DFT results

With MACE-MPA-0+D3(BJ) (machine-learned potential), we obtain for a (100) slab of copper indium aluminum oxide (Cu3In2AlO6) in C2/m (5.1 Å thick film) a γ_surf of 1.6 J/m². With DFT-PBE, we obtain for the Fe_{Mo} defect in a sheet of molybdenum(IV) selenide (MoSe2) (25% Fe-doped) an E_vac − E_VBM of 4.7 eV. Calculations on a (010) slab of Ru2Pt intermetallic in Immm (5.7 Å thick film) with BLYP yield a density of states within about 0.2 eV of the Fermi energy of 1.477 states/eV per atom. Calculations on a (100) slab of Co2Al3 intermetallic in C2/m (3.7 Å thick film) with DFT-r2SCAN (remark: doubtful: it includes the strain energy of another functional's geometry) yield a γ_surf of 1.5 J/m². Calculations on the V_{Mg}[0] defect in LiMg2Pt intermetallic in Fm-3m (32 atoms per supercell) with DFT-r2SCAN yield an average displacement of first-nearest-neighbor atoms away from the defect site of -0.445 angstrom and a maximum host-atom displacement of 0.950 angstrom. With DFT (LDA), we obtain for ordered Cd0.5Zn0.5S in R3m a V/N of 21 Å3/atom. With DFT-PBE, we obtain for Li4SO3 in P3m1 a maximum zone-centre vibrational frequency of the computational cell of 740.3 cm^-1. Calculations on the antifluorite disodium telluride (110) surface (10.2 Å thick film) with HSE06@PBE yield a theoretical band gap of 2.9 eV. With PET-OMat-S (machine-learned potential), we obtain for the (001) surface of LiGe in I41/amd (11.4 Å film) a γ_surf of 0.4 J/m². With MACE-MPA-0 (machine-learned potential), we obtain for the Ga3N2As (100) surface in Imm2 (3.4 Å thick film) a γ_surf of 0.4 J/m². Calculations on YLuSi2O7 in C2 with DFT-PBEsol yield a Lu–neighbour distance averaged over the 6 closest atoms of 2.213 angstrom and an Y–neighbour distance averaged over the 6 closest atoms of 2.262 angstrom. With PBE+D3(BJ), we obtain for the Ge_{Ga} defect (next to 1 Ga and 3 Te) in ordered GaTe0.5Se0.5 in P63mc (substituted fraction x = 1/16) a unit-cell parameter a of 3.943 angstrom, a c of 16.25 angstrom, a ⟨d_NN⟩ (dopant site, 4-fold coordination) of 2.629 angstrom and a per-atom volume change ΔV/V_0 of -0.662 %.